{"formula": "gas-phase dissociative ionization e⁻ + Nb(NtBu)H3 → NbH3 + NtBu⁺ (rearranged) + 2 e⁻", "xc": "PBE0-D3(BJ)//ωB97X-D3(BJ)", "remark": "not checked against measurements; the double hybrid and the other functionals disagree; a structure keeps a stray imaginary mode", "thermodynamic energy threshold E_thr at 0 K [eV]": 11.70}